[r²SCAN+SOC] PtCu (space group I41/amd): formation energy per atom = -0.11 eV per atom
[HSE] Al₃CoNi₃Pt (space group Pm), neutral point defect Cᵢ, 24-atom cell, chemical potentials of the pure elements (remark: doubtful: it includes the strain energy of another functional's geometry): E_f = 1.54 eV
[vdW-DF] Cu₂SSe₃V (space group Cm) (remark: doubtful: it includes the strain energy of another functional's geometry): mixing energy relative to Cu₂VS₄ and Cu₂VSe₄ in the P-42m structure = -1.870 meV atom⁻¹
[HSE] GeZr (space group Cmcm), neutral point defect Cᵢ, supercell size: 24 atoms, chemical potential limit: Zr-rich (remark: doubtful: it includes the strain energy of another functional's geometry): E_f = 2.05 eV
[r²SCAN] AuCuNi₂ (space group I-4m2) (remark: doubtful): lowest ω_opt(Γ) (< 0 if imaginary) = 30.92 cm⁻¹
[r²SCAN] Ag₂Al₂Cu₃ (space group R3m), neutral point defect Cᵢ, calculated in a cell of 28 atoms: density of states within about 0.4 eV of the Fermi energy = 0.291 states/eV per atom
[r²SCAN+rVV10] Ag₅AuY₆ (space group P2/m), point defect Hg_Au, on 1 of 4 sublattice sites: substitution energy E_sub = 0.60 eV
[r²SCAN+rVV10] Ag₂Ba₂F₂SeTe (space group P4mm): theoretical widest band gap in the vicinity of the Fermi level = 1.823 eV, theoretical HOMO-LUMO gap = 1.823 eV
[MACE-MPA-0 (machine-learned potential)] HfZrRuRh (space group F-43m): formation energy per atom = -0.75 eV per atom
[HSE] AlCu₂Hf (space group P6₃/mmc): density of states within about 0.2 eV of the Fermi energy = 0.241 states/eV per atom
[HSE] CdGa₂O₆Si (space group P-3m1), neutral point defect Si_Ga, 40-atom cell, chemical potentials of the pure elements (remark: doubtful: it includes the strain energy of another functional's geometry): E_f = -1.05 eV
[r²SCAN] Pt₃RuSi₄Zr₂ (space group P-4m2), neutral point defect Ru_Pt (4-fold site), 30-atom cell, chemical potentials of the pure elements: E_f = 1.07 eV
[TM] AgPt₄(001) slab (space group C2/m), 12.0 Å thick film: density of states within about 0.2 eV of the Fermi energy = 1.456 states/eV per atom
[GGA-PBEsol] AsAuHLa (space group P3m1) (remark: doubtful: the gap is so narrow that the bands may be inverted): direction-averaged hole mass m_h (harmonic mean) = 0.135 m_0
[r²SCAN] GaIn₃N₆Sc₂ (space group C2/m), neutral point defect Ga_Sc, calculated in a cell of 36 atoms: average nearest-neighbor outward relaxation at the defect site = -0.059 Å
[r²SCAN+SOC] Rh₂Sn₂Sr(100) slab (space group P4/nmm), 4.5 Å thick film (remark: doubtful: it includes the strain energy of another functional's geometry): E_surf = 0.96 J/m²
[r²SCAN] O₄TaV (space group P2₁/c): formation energy per atom = -2.93 eV per atom
[GGA-PBEsol] NNi₂Ti₆(100) slab (space group C2/m), 5.0 Å thick film: density of states within about 0.2 eV of the Fermi energy = 1.580 states/eV per atom
[HSE] CdS₄Zn₃(010) slab (space group Cm), 7.7 Å thick film: valence band maximum below the vacuum level = 6.82 eV
[optB88-vdW] Au3In2Bi2 (space group C2/m), (001) surface, 17.2 Å film: density of states within about 0.2 eV of the Fermi energy = 0.376 states/eV per atom
[r²SCAN] Ca₂Ge₃Ir₄Zn (space group C222), point defect Sb_Ge (5-fold site), on 1 of 9 sublattice sites: density of states within about 0.4 eV of the Fermi energy = 0.372 states/eV per atom
[HSE] CsHgRbSn (space group Amm2), neutral point defect V_Sn (6-fold site), calculated in a cell of 32 atoms: theoretical HOMO-LUMO gap = 0.000 eV
[PET-MAD-S 1.6 (machine-learned potential)] C₅HfNb₃W (space group R3m), point defect Ti_Hf, on 1 of 4 sublattice sites (remark: doubtful: the cells may differ in a second way, such as a distortion that only some of them made, so their differences needn't come from the stated change): substitution energy E_sub = 0.12 eV
[TPSS] Ge₃PdSr (space group Fmm2): density of states within about 0.4 eV of the Fermi energy = 0.338 states/eV per atom
[HSE] Al₃CoNi₂Ru₂ (space group R3m), neutral point defect Ru_Al (site 2 of 3), calculated in a cell of 32 atoms: density of states within about 0.4 eV of the Fermi energy = 0.225 states/eV per atom, spin polarization near the Fermi level = 5.34 %, total spin moment m_s of the cell = 17.47 Bohr magnetons, largest single-site spin moment (m_max) = 2.400 Bohr magnetons
[r²SCAN+SOC] AlHf₃Ru₄ (space group R-3m): density of states within about 0.4 eV of the Fermi energy = 0.402 states/eV per atom
[GGA-PBEsol] KHBr2 (space group I4/mcm), (100) surface, 10.9 Å film: CBM depth below vacuum = 2.23 eV
[HSE] Al₆Cu₂NiPt (space group Cm), point defect Mn_Pt, on 1 of 4 sublattice sites: density of states within about 0.4 eV of the Fermi energy = 0.194 states/eV per atom
[LDA] L12 Al₃Zr(111) slab (space group Pm-3m), 4.7 Å thick film (remark: doubtful): density of states within about 0.2 eV of the Fermi energy = 0.863 states/eV per atom
[vdW-DF3-opt1] Ca₂Pd₃Zn (space group R-3m), point defect Y_Ca, on 1 of 8 sublattice sites (remark: doubtful: it includes the strain energy of another functional's geometry): substitution energy E_sub = -0.16 eV
[GGA-PBEsol] Cd5S2Se3 (space group R3m), (11-20) surface, 4.2 Å film: E_surf = 0.31 J/m²
[r²SCAN] Pd₆SbSc (space group P4/mmm), neutral point defect V_Sc, calculated in a cell of 32 atoms: density of states within about 0.4 eV of the Fermi energy = 0.487 states/eV per atom